formula & space group & theory & remark & highest zone-center phonon frequency [cm⁻¹] \\
\hline
Cu$_{7}$Au$_{2}$ & P$\bar{3}$1m & SevenNet-l3i5 (machine-learned potential) & without LO-TO splitting & 239 \\